| formula | symmetry | system | method | theoretical energy gap [eV] |
|---|---|---|---|---|
| AgHgAlGaO4 | P3m1, trigonal | SL with (m, n) = (1, 1) | DFT-HSE06 | 0.00 |